DFT results

Crystal	Symmetry	System	Method	Lattice constant a [Å]	Density [g/cm³]	Mean distance to the nearest neighbour [Å]
TaCo4Au	F-43m	ferromagnetic order	DFT-PBEsol	6.626	14.01	2.476